Simulation summary

At the ωB97M-V//PBE0-D3(BJ) level, the gas-phase reaction Sr(NH2)2 → Sr(NH2) + NH2 (remark: not checked against measurements) shows an enthalpy of bond dissociation at 298 K of 311.9 kJ/mol, a Δ_rG (298 K, 1 bar) of 273 kJ/mol, a Δ_rG (500 K, 1 bar) of 246 kJ/mol and a Δ_rG (700 K, 1 bar) of 220 kJ/mol.

According to HSE06 on r2SCAN geometries, an Na atom inserted into amorphous TeO2 (total charge +1, sample mean over the set of cells) (remark: not checked against measurements; a learned potential made the glass) has a barrier for 10 Å migration out of its deepest site of 1.21 eV.

According to DFT-r2SCAN, a native O interstitial in monoclinic gallia (0 charge state, on the oxygen site with 3 gallium neighbors between 1.84 and 1.94 Å) (remark: such values missed their lab check) has a ΔE_B(O 1s) w.r.t. perfect bulk (initial-state approx., 1 atom, 0.0 Å from defect center) of 0.86 eV, a ΔE_B(O 1s) w.r.t. perfect bulk (initial-state approx., 1 atom, 1.4 Å from defect center) of 1.73 eV, an O 1s binding energy shift from the defect-free crystal in the initial-state approximation, for one atom 2.5 Å from the defect centre (lower value of 2 site types at this distance) of -0.30 eV, an O 1s BE shift vs. defect-free bulk in the initial-state approximation (single atom 2.5 Å from the defect centre, higher-valued of 2 environments at this distance) of -0.21 eV, a ΔE_B(O 1s) w.r.t. perfect bulk (initial-state approx., 1 atom, 2.6 Å from defect center) of -0.15 eV and a ΔE_B(O 1s) w.r.t. perfect bulk (initial-state approx., 1 atom, 2.9 Å from defect center) of 0.25 eV.

According to r2SCAN+rVV10, (benzene)(1,3-cyclohexadiene)ruthenium adsorbed on Co(0001), with a full layer of H in fcc hollows (coverage 1.19 × 10¹⁴ cm⁻², molecular state) (remark: not checked against measurements) has an adsorption energy (negative if bound) of -0.68 eV.